Simulation summary

| formula | space group | case | theory | surface energy σ [J m-2] |
|---|---|---|---|---|
| RbSbBrF3 (010) surface | P-1 | F termination above Sb | r²SCAN | 0.15 |
| mullite-type Bi2Ga4O9 (100) surface | - | Bi termination above GaO | r²SCAN | 0.98 |